Relaxed structures from a DFT study of GeH4 adsorbed on bare wurtzite ZnO(10-10)

They can include metastable forms and reference structures, such as a clean host or a free molecule. Learned potentials proposed many of the starting structures, and made any amorphous part.

A slab (GeH4O64Zn64), relaxed in r2SCAN+rVV10 with the first 64 atoms held:
133
Lattice="12.9027 0 0 0 10.3924 0 0 0 26" pbc="T T F"
O 1.611 1.972 5
O 4.837 1.972 5
O 8.062 1.972 5
O 11.288 1.972 5
O 1.611 7.168 5
O 4.837 7.168 5
O 8.062 7.168 5
O 11.288 7.168 5
Zn 1.607 0.163 5.344
Zn 4.833 0.163 5.344
Zn 8.059 0.163 5.344
Zn 11.284 0.163 5.344
Zn 1.607 5.359 5.344
Zn 4.833 5.359 5.344
Zn 8.059 5.359 5.344
Zn 11.284 5.359 5.344
Zn 3.224 2.578 5.815
Zn 6.45 2.578 5.815
Zn 9.675 2.578 5.815
Zn 12.901 2.578 5.815
Zn 3.224 7.774 5.815
Zn 6.45 7.774 5.815
Zn 9.675 7.774 5.815
Zn 12.901 7.774 5.815
O 3.22 4.541 5.964
O 6.446 4.541 5.964
O 9.671 4.541 5.964
O 12.897 4.541 5.964
O 3.22 9.737 5.964
O 6.446 9.737 5.964
O 9.671 9.737 5.964
O 12.897 9.737 5.964
O 0.003 1.941 7.765
O 3.228 1.941 7.765
O 6.454 1.941 7.765
O 9.68 1.941 7.765
O 0.003 7.137 7.765
O 3.228 7.137 7.765
O 6.454 7.137 7.765
O 9.68 7.137 7.765
Zn -0.001 5.179 7.878
Zn 3.225 5.179 7.878
Zn 6.45 5.179 7.878
Zn 9.676 5.179 7.878
Zn -0.001 10.376 7.878
Zn 3.225 10.376 7.878
Zn 6.45 10.376 7.878
Zn 9.676 10.376 7.878
Zn 1.616 2.556 8.675
Zn 4.841 2.556 8.675
Zn 8.067 2.556 8.675
Zn 11.293 2.556 8.675
Zn 1.616 7.752 8.675
Zn 4.841 7.752 8.675
Zn 8.067 7.752 8.675
Zn 11.293 7.752 8.675
O 1.612 4.53 8.758
O 4.838 4.53 8.758
O 8.064 4.53 8.758
O 11.289 4.53 8.758
O 1.612 9.726 8.758
O 4.838 9.726 8.758
O 8.064 9.726 8.758
O 11.289 9.726 8.758
O 1.614 1.933 10.556
O 4.832 1.935 10.565
O 8.072 1.935 10.565
O 11.291 1.932 10.555
Zn 1.619 5.153 10.639
Zn 4.839 5.152 10.642
Zn 8.064 5.152 10.642
Zn 11.285 5.153 10.639
O 1.619 7.128 10.557
O 4.84 7.128 10.56
O 8.065 7.128 10.56
O 11.286 7.128 10.557
Zn 1.616 10.354 10.637
Zn 4.837 10.354 10.643
Zn 8.067 10.354 10.642
Zn 11.287 10.354 10.637
Zn 0.001 2.592 11.439
Zn 6.452 2.579 11.436
Zn 0.001 7.763 11.433
Zn 3.228 7.778 11.44
Zn 6.452 7.78 11.437
Zn 9.677 7.777 11.44
Zn 3.214 2.579 11.457
Zn 9.69 2.58 11.457
O 0.001 4.55 11.541
O 0 9.722 11.537
O 3.228 4.538 11.553
O 6.452 4.537 11.553
O 9.675 4.538 11.553
O 3.224 9.736 11.559
O 6.452 9.738 11.554
O 9.679 9.736 11.559
O 0 1.946 13.317
O 0.001 7.134 13.349
O 3.214 1.948 13.371
O 6.452 1.945 13.354
O 9.69 1.948 13.37
O 3.222 7.138 13.354
O 6.452 7.142 13.351
O 9.682 7.137 13.354
Zn 0.001 5.16 13.488
Zn 3.216 5.167 13.5
Zn 6.452 5.177 13.499
Zn 9.688 5.167 13.499
Zn 0.001 10.378 13.452
Zn 3.221 10.377 13.505
Zn 6.452 10.373 13.503
Zn 9.683 10.377 13.504
Zn 4.835 2.766 13.963
Zn 8.069 2.766 13.962
Zn 1.609 7.963 13.96
Zn 4.836 7.958 13.964
Zn 8.068 7.958 13.963
Zn 11.295 7.963 13.959
Zn 1.596 2.725 14.072
Zn 11.307 2.724 14.073
O 1.609 4.563 14.318
O 4.838 4.575 14.318
O 8.066 4.574 14.318
O 11.295 4.562 14.317
O 1.599 9.772 14.324
O 4.836 9.767 14.321
O 8.068 9.767 14.321
O 11.305 9.772 14.323
H 1.228 2.017 15.958
H 11.649 2.01 15.952
Ge 12.889 1.534 16.74
H 12.892 0.028 16.837
H 12.883 2.248 18.081

A slab (GeH4O64Zn64), relaxed in r2SCAN+rVV10 with the first 64 atoms held:
133
Lattice="12.9027 0 0 0 10.3924 0 0 0 26" pbc="T T F"
O 1.611 1.972 5
O 4.837 1.972 5
O 8.062 1.972 5
O 11.288 1.972 5
O 1.611 7.168 5
O 4.837 7.168 5
O 8.062 7.168 5
O 11.288 7.168 5
Zn 1.607 0.163 5.344
Zn 4.833 0.163 5.344
Zn 8.059 0.163 5.344
Zn 11.284 0.163 5.344
Zn 1.607 5.359 5.344
Zn 4.833 5.359 5.344
Zn 8.059 5.359 5.344
Zn 11.284 5.359 5.344
Zn 3.224 2.578 5.815
Zn 6.45 2.578 5.815
Zn 9.675 2.578 5.815
Zn 12.901 2.578 5.815
Zn 3.224 7.774 5.815
Zn 6.45 7.774 5.815
Zn 9.675 7.774 5.815
Zn 12.901 7.774 5.815
O 3.22 4.541 5.964
O 6.446 4.541 5.964
O 9.671 4.541 5.964
O 12.897 4.541 5.964
O 3.22 9.737 5.964
O 6.446 9.737 5.964
O 9.671 9.737 5.964
O 12.897 9.737 5.964
O 0.003 1.941 7.765
O 3.228 1.941 7.765
O 6.454 1.941 7.765
O 9.68 1.941 7.765
O 0.003 7.137 7.765
O 3.228 7.137 7.765
O 6.454 7.137 7.765
O 9.68 7.137 7.765
Zn -0.001 5.179 7.878
Zn 3.225 5.179 7.878
Zn 6.45 5.179 7.878
Zn 9.676 5.179 7.878
Zn -0.001 10.376 7.878
Zn 3.225 10.376 7.878
Zn 6.45 10.376 7.878
Zn 9.676 10.376 7.878
Zn 1.616 2.556 8.675
Zn 4.841 2.556 8.675
Zn 8.067 2.556 8.675
Zn 11.293 2.556 8.675
Zn 1.616 7.752 8.675
Zn 4.841 7.752 8.675
Zn 8.067 7.752 8.675
Zn 11.293 7.752 8.675
O 1.612 4.53 8.758
O 4.838 4.53 8.758
O 8.064 4.53 8.758
O 11.289 4.53 8.758
O 1.612 9.726 8.758
O 4.838 9.726 8.758
O 8.064 9.726 8.758
O 11.289 9.726 8.758
O 1.615 1.933 10.555
O 4.833 1.936 10.565
O 8.073 1.936 10.565
O 11.291 1.933 10.555
Zn 1.619 5.153 10.639
Zn 4.839 5.152 10.642
Zn 8.065 5.152 10.642
Zn 11.285 5.153 10.639
O 1.619 7.128 10.557
O 4.84 7.129 10.56
O 8.065 7.129 10.56
O 11.286 7.128 10.557
Zn 1.616 10.355 10.637
Zn 4.837 10.354 10.642
Zn 8.067 10.354 10.642
Zn 11.288 10.355 10.637
Zn 0.002 2.593 11.439
Zn 6.453 2.579 11.436
Zn 0.001 7.764 11.433
Zn 3.228 7.778 11.44
Zn 6.453 7.78 11.437
Zn 9.677 7.778 11.44
Zn 3.215 2.58 11.457
Zn 9.691 2.58 11.457
O 0.001 4.55 11.541
O 0.001 9.723 11.537
O 3.228 4.539 11.553
O 6.452 4.538 11.553
O 9.676 4.539 11.553
O 3.224 9.737 11.559
O 6.452 9.738 11.554
O 9.68 9.737 11.559
O 0.001 1.947 13.317
O 0.001 7.135 13.349
O 3.214 1.949 13.37
O 6.453 1.946 13.354
O 9.691 1.949 13.37
O 3.222 7.139 13.354
O 6.452 7.143 13.351
O 9.683 7.139 13.354
Zn 0.001 5.161 13.488
Zn 3.216 5.168 13.499
Zn 6.452 5.178 13.499
Zn 9.688 5.168 13.499
Zn 0.001 10.379 13.453
Zn 3.222 10.378 13.504
Zn 6.452 10.374 13.503
Zn 9.683 10.378 13.504
Zn 4.836 2.767 13.962
Zn 8.069 2.768 13.962
Zn 1.61 7.965 13.96
Zn 4.837 7.959 13.964
Zn 8.068 7.959 13.963
Zn 11.295 7.965 13.96
Zn 1.597 2.726 14.072
Zn 11.308 2.727 14.071
O 1.609 4.564 14.317
O 4.838 4.575 14.318
O 8.067 4.576 14.318
O 11.296 4.564 14.317
O 1.6 9.773 14.324
O 4.836 9.767 14.321
O 8.069 9.767 14.321
O 11.305 9.774 14.324
H 1.243 2.019 15.955
H 11.663 2.022 15.957
Ge 0.001 1.548 16.745
H 0 0.042 16.854
H 0.002 2.272 18.081

A slab (GeH4O64Zn64), relaxed in r2SCAN+rVV10 with the first 64 atoms held:
133
Lattice="12.9027 0 0 0 10.3924 0 0 0 26" pbc="T T F"
O 1.611 1.972 5
O 4.837 1.972 5
O 8.062 1.972 5
O 11.288 1.972 5
O 1.611 7.168 5
O 4.837 7.168 5
O 8.062 7.168 5
O 11.288 7.168 5
Zn 1.607 0.163 5.344
Zn 4.833 0.163 5.344
Zn 8.059 0.163 5.344
Zn 11.284 0.163 5.344
Zn 1.607 5.359 5.344
Zn 4.833 5.359 5.344
Zn 8.059 5.359 5.344
Zn 11.284 5.359 5.344
Zn 3.224 2.578 5.815
Zn 6.45 2.578 5.815
Zn 9.675 2.578 5.815
Zn 12.901 2.578 5.815
Zn 3.224 7.774 5.815
Zn 6.45 7.774 5.815
Zn 9.675 7.774 5.815
Zn 12.901 7.774 5.815
O 3.22 4.541 5.964
O 6.446 4.541 5.964
O 9.671 4.541 5.964
O 12.897 4.541 5.964
O 3.22 9.737 5.964
O 6.446 9.737 5.964
O 9.671 9.737 5.964
O 12.897 9.737 5.964
O 0.003 1.941 7.765
O 3.228 1.941 7.765
O 6.454 1.941 7.765
O 9.68 1.941 7.765
O 0.003 7.137 7.765
O 3.228 7.137 7.765
O 6.454 7.137 7.765
O 9.68 7.137 7.765
Zn -0.001 5.179 7.878
Zn 3.225 5.179 7.878
Zn 6.45 5.179 7.878
Zn 9.676 5.179 7.878
Zn -0.001 10.376 7.878
Zn 3.225 10.376 7.878
Zn 6.45 10.376 7.878
Zn 9.676 10.376 7.878
Zn 1.616 2.556 8.675
Zn 4.841 2.556 8.675
Zn 8.067 2.556 8.675
Zn 11.293 2.556 8.675
Zn 1.616 7.752 8.675
Zn 4.841 7.752 8.675
Zn 8.067 7.752 8.675
Zn 11.293 7.752 8.675
O 1.612 4.53 8.758
O 4.838 4.53 8.758
O 8.064 4.53 8.758
O 11.289 4.53 8.758
O 1.612 9.726 8.758
O 4.838 9.726 8.758
O 8.064 9.726 8.758
O 11.289 9.726 8.758
O 1.614 1.933 10.556
O 4.84 1.933 10.555
O 8.059 1.936 10.565
O 11.299 1.935 10.565
Zn 1.608 5.153 10.639
Zn 4.845 5.153 10.639
Zn 8.065 5.152 10.642
Zn 11.29 5.152 10.642
O 1.609 7.128 10.557
O 4.845 7.128 10.557
O 8.066 7.128 10.56
O 11.291 7.128 10.56
Zn 1.611 10.355 10.637
Zn 4.842 10.354 10.637
Zn 8.063 10.354 10.642
Zn 11.293 10.354 10.642
Zn 3.228 2.593 11.439
Zn 9.678 2.579 11.436
Zn 0 7.778 11.44
Zn 3.227 7.764 11.433
Zn 6.454 7.778 11.44
Zn 9.678 7.78 11.437
Zn 0.014 2.58 11.457
Zn 6.441 2.58 11.457
O 3.226 4.55 11.541
O 3.226 9.723 11.537
O 6.454 4.539 11.553
O 9.678 4.538 11.553
O 12.901 4.539 11.553
O 0.003 9.737 11.559
O 6.45 9.736 11.559
O 9.678 9.738 11.554
O 3.228 1.946 13.317
O 3.227 7.135 13.349
O 0.014 1.949 13.37
O 6.44 1.949 13.37
O 9.678 1.945 13.354
O 0.006 7.138 13.354
O 6.448 7.138 13.354
O 9.678 7.143 13.351
Zn 0.011 5.168 13.499
Zn 3.227 5.161 13.488
Zn 6.442 5.168 13.499
Zn 9.678 5.178 13.499
Zn 0.006 10.377 13.504
Zn 3.227 10.378 13.453
Zn 6.447 10.377 13.504
Zn 9.678 10.373 13.503
Zn 8.062 2.767 13.962
Zn 11.295 2.767 13.962
Zn 1.618 7.964 13.96
Zn 4.836 7.964 13.96
Zn 8.062 7.959 13.963
Zn 11.294 7.959 13.964
Zn 1.632 2.727 14.069
Zn 4.823 2.726 14.073
O 1.619 4.564 14.317
O 4.835 4.563 14.317
O 8.064 4.575 14.318
O 11.293 4.575 14.318
O 1.628 9.773 14.324
O 4.825 9.773 14.324
O 8.062 9.767 14.321
O 11.294 9.767 14.321
H 1.991 2.016 15.955
H 4.475 2.014 15.954
Ge 3.233 1.546 16.745
H 3.233 0.041 16.859
H 3.235 2.276 18.077

A slab (GeH4O64Zn64), relaxed in r2SCAN+rVV10 with the first 64 atoms held:
133
Lattice="12.9027 0 0 0 10.3924 0 0 0 26" pbc="T T F"
O 1.611 1.972 5
O 4.837 1.972 5
O 8.062 1.972 5
O 11.288 1.972 5
O 1.611 7.168 5
O 4.837 7.168 5
O 8.062 7.168 5
O 11.288 7.168 5
Zn 1.607 0.163 5.344
Zn 4.833 0.163 5.344
Zn 8.059 0.163 5.344
Zn 11.284 0.163 5.344
Zn 1.607 5.359 5.344
Zn 4.833 5.359 5.344
Zn 8.059 5.359 5.344
Zn 11.284 5.359 5.344
Zn 3.224 2.578 5.815
Zn 6.45 2.578 5.815
Zn 9.675 2.578 5.815
Zn 12.901 2.578 5.815
Zn 3.224 7.774 5.815
Zn 6.45 7.774 5.815
Zn 9.675 7.774 5.815
Zn 12.901 7.774 5.815
O 3.22 4.541 5.964
O 6.446 4.541 5.964
O 9.671 4.541 5.964
O 12.897 4.541 5.964
O 3.22 9.737 5.964
O 6.446 9.737 5.964
O 9.671 9.737 5.964
O 12.897 9.737 5.964
O 0.003 1.941 7.765
O 3.228 1.941 7.765
O 6.454 1.941 7.765
O 9.68 1.941 7.765
O 0.003 7.137 7.765
O 3.228 7.137 7.765
O 6.454 7.137 7.765
O 9.68 7.137 7.765
Zn -0.001 5.179 7.878
Zn 3.225 5.179 7.878
Zn 6.45 5.179 7.878
Zn 9.676 5.179 7.878
Zn -0.001 10.376 7.878
Zn 3.225 10.376 7.878
Zn 6.45 10.376 7.878
Zn 9.676 10.376 7.878
Zn 1.616 2.556 8.675
Zn 4.841 2.556 8.675
Zn 8.067 2.556 8.675
Zn 11.293 2.556 8.675
Zn 1.616 7.752 8.675
Zn 4.841 7.752 8.675
Zn 8.067 7.752 8.675
Zn 11.293 7.752 8.675
O 1.612 4.53 8.758
O 4.838 4.53 8.758
O 8.064 4.53 8.758
O 11.289 4.53 8.758
O 1.612 9.726 8.758
O 4.838 9.726 8.758
O 8.064 9.726 8.758
O 11.289 9.726 8.758
O 1.614 1.924 10.54
O 4.821 1.947 10.572
O 8.065 1.942 10.57
O 11.31 1.947 10.572
Zn 8.065 5.149 10.65
Zn 1.613 5.174 10.611
Zn 4.848 5.156 10.629
Zn 11.281 5.156 10.629
O 1.614 7.139 10.559
O 4.828 7.129 10.564
O 8.066 7.125 10.562
O 11.303 7.129 10.564
Zn 1.613 10.349 10.638
Zn 4.839 10.364 10.639
Zn 8.065 10.355 10.641
Zn 11.291 10.364 10.639
Zn 6.441 2.581 11.448
Zn 9.69 2.581 11.448
Zn 6.448 7.775 11.438
Zn 9.683 7.775 11.438
Zn 0.042 2.55 11.494
Zn 3.186 2.55 11.493
O 0.012 4.525 11.516
O 3.214 4.525 11.515
Zn 0.013 7.799 11.455
Zn 3.215 7.799 11.455
O 6.451 9.735 11.546
O 9.679 9.735 11.546
O 6.446 4.542 11.564
O 9.683 4.542 11.564
O 3.229 9.751 11.552
O 12.901 9.751 11.552
O 0.009 7.119 13.347
O 3.219 7.118 13.346
O 0.082 1.982 13.388
O 3.146 1.981 13.387
O 6.439 1.952 13.368
O 9.691 1.952 13.368
Zn 3.294 5.158 13.366
Zn 12.835 5.158 13.366
O 6.441 7.132 13.355
O 9.69 7.132 13.355
Zn 0.025 0.003 13.499
Zn 3.202 0.003 13.499
Zn 6.439 5.164 13.52
Zn 9.69 5.164 13.52
Zn 6.451 10.375 13.493
Zn 9.679 10.375 13.493
Zn 4.823 7.972 13.947
Zn 11.307 7.973 13.947
Zn 4.795 2.717 13.992
Zn 11.336 2.717 13.992
Zn 8.065 2.759 13.971
Zn 8.065 7.947 13.954
Zn 1.614 7.882 14.145
O 4.813 4.544 14.326
O 11.316 4.545 14.326
O 1.613 4.634 14.33
O 8.065 4.571 14.323
O 1.614 9.722 14.304
O 4.828 9.779 14.297
O 8.065 9.758 14.299
O 11.303 9.779 14.297
Zn 1.614 2.445 14.57
H 1.613 6.848 15.78
Ge 1.613 5.275 16.009
H 1.617 2.397 16.115
H 0.314 4.931 16.707
H 2.91 4.931 16.71
